First-principles data

InNi₂Ta in #225
functional: DFT-PBEsol
remark: without LO-TO splitting
highest phonon wavenumber at q = 0 (without LO–TO splitting): 198 cm⁻¹

InVSbF₆ in #143, +2% (0001) biaxial strain, out-of-plane dimension fixed
functional: DFT (r2SCAN)
largest on-site spin moment: 2.366 Bohr magnetons

W₃NiTiHf in #160
functional: vdW-DF2
remark: doubtful: it includes the strain energy of another functional's geometry
formation energy from the elements: 0.0 eV per atom

Ga₅N₃As₂ in #160
functional: DFT (r2SCAN)
average volume per atom: 15 Å³/atom

KB₂SbO₆ in #148
functional: TASK
remark: doubtful
me*: 1.08 m₀

NiIrW₂ in #25, uniaxial strain ε = +3% along [100]
functional: DFT (r2SCAN)
cell length a: 2.809 Å
b: 4.321 Å
lattice constant c: 4.711 Å
crystallographic density Dx: 17.96 g/cc
average nearest-neighbor distance ⟨dNN⟩: 2.672 Å
minimum first-shell distance around W: 2.662 Å

MoTiCN in #119, lattice fixed to that of TiNbCN
functional: DFT (r2SCAN)
near-Fermi-level density of states (DOS, window half-width ≈ 0.2 eV): 0.605 states/eV per atom

VWCN in P3m1, -0.8% uniaxial strain along [11-20]
functional: DFT (r2SCAN)
remark: doubtful: the differences between the cells may be largely numerical noise or rounding
Drude plasma energy ħω_p averaged over directions: 1.945 eV
direction-averaged resistivity scaling figure of merit (ρ0λ): 41.76 10⁻¹⁶ Ω m²

CrZnF₆ in #148
functional: HISS
calculated band gap Eg: 4.5 eV

ZnSrCs₂I₂Br₄ in #139
functional: DFT (r2SCAN)
formation energy from the elements: -1.8 eV per atom

Co₄ScMg in #216
functional: vdW-DF2
calculated band gap Eg: 0.0 eV

InWTi₂ in #123
functional: MS2
near-Fermi-level density of states (DOS, window half-width ≈ 0.2 eV): 0.607 states/eV per atom
average Fermi velocity: 3.576 10⁵ m/s

Ni₁₀PtFe in #12, uniaxial strain ε = -2.4% along [010]
functional: HISS
average volume per atom: 12 Å³/atom

Ni₃Pt₆Nb₂Sc in #12
functional: vdW-DF-cx
near-Fermi-level density of states (DOS, window half-width ≈ 0.4 eV): 0.797 states/eV per atom

SnCo₄Ag in #216
functional: DFT-PBEsol
average volume per atom: 13 Å³/atom

K₂TeBr₆ in #87
functional: hybrid DFT (HSE06)
crystallographic density Dx: 3.544 g/cc
average nearest-neighbor distance ⟨dNN⟩: 2.872 Å
cell length a: 7.585 Å
lattice constant c: 11.16 Å
mean distance between the potassium site and the 12 closest atoms: 3.862 Å